Calculated properties

r2SCAN run on orthorhombic HfZrNi8As4 (Cmmm, no. 65) finished: longest distance from Ni to its first shell of neighbours = 2.588 Å
HSE06 run on orthorhombic BaYb2NiO5 (Immm, no. 71), uniaxial strain ∥ [001]: +1.5% finished: longest distance from Ni to its first shell of neighbours = 1.854 Å, mean transverse strain = -0.394 %
PBEsol run on monoclinic Cr5NiTe8 (P2/m, no. 10), -1% biaxial strain parallel to (001) finished: longest distance from Ni to its first shell of neighbours = 2.963 Å, strain normal to the (001) plane = 1.012 %
r2SCAN run on orthorhombic Ni6Cu5Al (Immm, no. 71), uniaxial strain ∥ [010]: -2% finished: longest distance from Ni to its first shell of neighbours = 2.558 Å, mean transverse strain = 0.923 %